Calculated properties

HSE06 run on hafnon (HfSiO4), F incorporated on the O sublattice, charge 0, spin 1/2, about Cs symmetry, nucleus: Si with 4 O at 1.64 to 1.66 Å and 1 Si at 2.66 Å, 2.66 Å from the atom with the most spin (remark: this charge is never the stable one) finished: spin density integrated over the atom's Voronoi cell = 0.098 electrons, PAW-sphere p spin population of the atom = 0.012 electrons, d-projected spin magnetization within the atom's PAW sphere = 0.016 electrons
transition-state theory on ωB97M-V//r2SCAN+rVV10 run on methylated a-SiO2 (SiOCH model) with 2.8 Si-CH3 and 1.4 OH per nm², HfCl4 adsorbed, supercell area 1.45 nm², p_gas = 10 Pa (remark: not checked against measurements; one patch of a glass that a learned potential made; the slab may have a lower form) finished: log10 of the equilibrium site occupancy (fraction of sites) by the intact molecule at 250 °C, neglecting reactions = -3.1